Simulation summary

* Ca$_{2}$F$_{3}$Cl (space group R3m): PBEsol (remark: doubtful) hole mass (harmonic mean over directions) 1.866 m_e
* Ba3ZrTi2O9 (space group Pmm2), at 4 GPa: r2SCAN (remark: doubtful) hole mass (harmonic mean over directions) 1.312 m_e